DFT results

1. C21H12OTe2 [P2/c]: rVV10 (remark: doubtful: the cells may differ in a second way, such as a distortion that only some of them made, so their differences needn't come from the stated change) cell volume per atom 11.3 Å3/atom
2. TaW4Cr4 [#139], at 12 GPa: r2SCAN+rVV10 cell volume per atom 13.6 Å3/atom